DFT results

rev-vdW-DF2 gives O2 adsorbed on Ru(0001) precovered with 1.9 (MeCp) per nm² (1.59 nm² cell) (remark: an adsorbed state may be short-lived) an adsorbate net charge from Bader charge analysis of -0.92 e, a work function shift upon adsorption of 0.15 eV and a highest harmonic vibrational frequency of the adsorbate of 574 cm-1.
rev-vdW-DF2 predicts that H2 adsorbed on Mo(321) with a precoverage of 2.7 CH2CHCH2 nm⁻² (A = 1.11 nm²) has an adsorbate net charge from Bader charge analysis of -0.16 e, a work function shift upon adsorption of 0.08 eV and a highest harmonic vibrational frequency of the adsorbate of 2700 cm-1.